DFT results

[DFT (r2SCAN)] Mn substituting for Sc at the Σ3 (112)[1-10] symmetric tilt grain boundary in L12 Al3Sc, substituting on the most compressed Sc site, one solute atom per 1.64 nm² (remark: not checked against measurements): segregation energy relative to a substitutional site in bulk Al3Sc (negative = favorable segregation) = -0.83 eV